DFT results

Task: estimate the r2SCAN meta-GGA result for Zr3AgGa3 in C2/m.
Answer: modulus of elasticity in shear 67.5 GPa, Young modulus 171 GPa, Poisson's ratio 0.27, crystal density 7.41 g/cm³, bulk modulus 123 GPa and A^U 0.35

Q: What does r2SCAN meta-GGA give for La5Pb3As in P63/mcm, hexagonal?
A: The modulus of elasticity in shear is 28.8 GPa, the Young modulus is 72.8 GPa, the Poisson's ratio is 0.26, the crystal density is 7.68 g/cm³, the bulk modulus is 49.4 GPa and the A^U is 0.44.

Task: estimate the r2SCAN meta-GGA result for Pd5Zn2In in I4/mmm.
Answer: modulus of elasticity in shear 55.8 GPa, Young modulus 150 GPa, Poisson's ratio 0.34, crystal density 10.8 g/cm³, bulk modulus 160 GPa and A^U 0.76

Q: What does r2SCAN meta-GGA give for Zn2Te3O8 in C2/c?
A: The modulus of elasticity in shear is 20.8 GPa, the Young modulus is 54.3 GPa, the Poisson's ratio is 0.31, the crystal density is 5.54 g/cm³, the bulk modulus is 45.7 GPa and the A^U is 1.6.

Q: What does r²SCAN+rVV10 give for PS2 in P21, monoclinic?
A: The modulus of elasticity in shear is 9.1 GPa, the Young modulus is 22.7 GPa, the Poisson's ratio is 0.24, the crystal density is 2.37 g/cm³, the bulk modulus is 14.7 GPa and the A^U is 2.2.

Task: estimate the r2SCAN meta-GGA result for Y5Mg4Zn in P4/mmm.
Answer: modulus of elasticity in shear 28.4 GPa, Young modulus 70.9 GPa, Poisson's ratio 0.25, crystal density 3.78 g/cm³, bulk modulus 47.3 GPa and A^U 2.1

Task: estimate the r2SCAN meta-GGA result for LaTaNbIr2 in I-4m2, tetragonal.
Answer: modulus of elasticity in shear 56.4 GPa, Young modulus 151 GPa, Poisson's ratio 0.34, crystal density 12.5 g/cm³, bulk modulus 156 GPa and A^U 0.15

Q: What does r²SCAN+U give for Ni2CrTi3(PO4)6 in R3, rhombohedral?
A: The modulus of elasticity in shear is 65.5 GPa, the Young modulus is 171 GPa, the Poisson's ratio is 0.30, the crystal density is 3.41 g/cm³, the bulk modulus is 144 GPa and the A^U is 0.07.

Task: estimate the r²SCAN+rVV10 result for Sn3SbSe6 in P21/m.
Answer: modulus of elasticity in shear 13.0 GPa, Young modulus 34.2 GPa, Poisson's ratio 0.32, crystal density 5.83 g/cm³, bulk modulus 29.4 GPa and A^U 4.2

Q: What does r2SCAN meta-GGA give for Ta11Ru in Immm, orthorhombic?
A: The modulus of elasticity in shear is 70.9 GPa, the Young modulus is 191 GPa, the Poisson's ratio is 0.35, the crystal density is 16.5 g/cm³, the bulk modulus is 213 GPa and the A^U is 0.02.

Task: estimate the r²SCAN+U+rVV10 result for CaMn5Cl12 in C2/m, monoclinic.
Answer: modulus of elasticity in shear 12.2 GPa, Young modulus 31.1 GPa, Poisson's ratio 0.27, crystal density 2.90 g/cm³, bulk modulus 19.8 GPa and A^U 2.4

Task: estimate the r2SCAN meta-GGA result for Pt4Cu3Ge in I4/mmm, tetragonal.
Answer: modulus of elasticity in shear 62.7 GPa, Young modulus 171 GPa, Poisson's ratio 0.37, crystal density 15.8 g/cm³, bulk modulus 213 GPa and A^U 1.0

Q: What does r2SCAN meta-GGA give for Al3C in R-3m, rhombohedral?
A: The modulus of elasticity in shear is 70.7 GPa, the Young modulus is 178 GPa, the Poisson's ratio is 0.26, the crystal density is 2.89 g/cm³, the bulk modulus is 123 GPa and the A^U is 2.9.

Q: What does r2SCAN meta-GGA give for YFeCuSi2 in I-4m2, tetragonal?
A: The modulus of elasticity in shear is 80.3 GPa, the Young modulus is 198 GPa, the Poisson's ratio is 0.23, the crystal density is 5.64 g/cm³, the bulk modulus is 123 GPa and the A^U is 0.13.

Q: What does r2SCAN meta-GGA give for Li2SrCeF8 in I-4, tetragonal?
A: The modulus of elasticity in shear is 25.2 GPa, the Young modulus is 67.3 GPa, the Poisson's ratio is 0.34, the crystal density is 4.17 g/cm³, the bulk modulus is 68.0 GPa and the A^U is 0.72.

Q: What does r2SCAN meta-GGA give for HfNiGa2 in Cmcm, orthorhombic?
A: The modulus of elasticity in shear is 78.8 GPa, the Young modulus is 201 GPa, the Poisson's ratio is 0.28, the crystal density is 10.4 g/cm³, the bulk modulus is 151 GPa and the A^U is 0.66.